Computed values

## elementary step CH3CH2O* + * → CH3CHO* + H* on Ir(111)
r2SCAN+rVV10//rev-vdW-DF2 results
remark: the same calculation in rev-vdW-DF2 missed its lab check
activation barrier from the adsorbed reactant: 0.19 eV

## elementary step CH2C(C)O* + * → CHC(C)O* + H* on Mo(111)
rev-vdW-DF2 results
remark: this method missed its lab check
activation barrier from the adsorbed reactant: 0.91 eV

## the reaction star-C4* → CCC* + C* on Ru(10-15), star-C4: three bare carbon atoms around a fourth
RPBE//rev-vdW-DF2 results
activation barrier from the adsorbed reactant: 0.44 eV

## Al–F bond cleavage in adsorbed AlF on Rh(111), leaving Al* and F*
rev-vdW-DF2 results
remark: this method missed its lab check
activation barrier from the adsorbed reactant: 2.24 eV
energy of the transition state relative to the gas-phase reactant: -0.93 eV

## chlorine loss from adsorbed SiHCl (SiHCl* → SiH* + Cl*) on the Mo/Si-terminated (110) slab of tetragonal MoSi2
rev-vdW-DF2 results
remark: this method missed its lab check
activation barrier from the adsorbed reactant: 0.09 eV